| Compound | Space group | System | Method | Remark | Result | lab value |
|---|---|---|---|---|---|---|
| TlNO₂ | P3₁21, trigonal | -2.4% equibiaxial strain in (0001) | DFT (PBEsol) | - | hole mass (harmonic mean over directions) 1.255 m_e; energy relative to the unstrained cell 3.306 meV/atom; mean in-plane stress, positive in tension -1.200 GPa | - |
| iridium silicide (IrSi) | Pmmn, orthorhombic | - | DFT (LDA) | doubtful: it includes the strain energy of another functional's geometry | energy of formation -0.6 eV/atom | IrSi (Pnma): formation enthalpy -128 kJ/mol (298 K) |
| SnHg2F6 | P-62m | - | DFT (PBEsol) | - | energy of formation -1.7 eV/atom | - |
| TiZnIn2 | P4/mmm | - | HSE03 | - | bulk modulus 91 GPa | - |
| Ni5Al7 | Amm2 | - | hybrid DFT (HSE06) | - | density of states within about 0.4 eV of the Fermi level 0.308 states/eV per atom | - |
| C₈H₁₈N₂S₄ | C2/m, monoclinic | - | r²SCAN+D3(BJ)-ATM | - | hole mass (harmonic mean over directions) 2.740 m_e | - |
| Sr3MoS6 | P21/c | - | PET-MAD-S 1.6 (machine-learned potential) | without LO-TO splitting | top optical phonon 398 cm-1 | - |
| La₂AsBi | P4/mmm, tetragonal | - | BLYP | - | density of states within about 0.2 eV of the Fermi level 0.082 states/eV per atom; shear modulus (Hill average) 31.29 GPa; Young's modulus (Hill average) 77.53 GPa; elastic constant C11 89.19 GPa; elastic constant C12 40.90 GPa; elastic constant C13 18.62 GPa | - |